Crystal, Symmetry, Case, Theory, Remark, Result
RuFeAl2, Fm-3m, "Pb substituting for Al, 1 in 16", r2SCAN+rVV10, "doubtful: the cells may be in different spin or electronic states, so their differences needn't come from the stated change", D(E) averaged from about 0.4 eV below to about 0.4 eV above EF 0.547 states/eV per atom; spin polarisation near the Fermi level -58.61 %; total magnetic moment per cell 11.77 μB; largest atomic spin magnetic moment 1.807 μB
tetragonal Cu2Pt3W, P4/mmm, -, LDA (VWN), -, D(E) averaged from about 0.4 eV below to about 0.4 eV above EF 0.624 states/eV per atom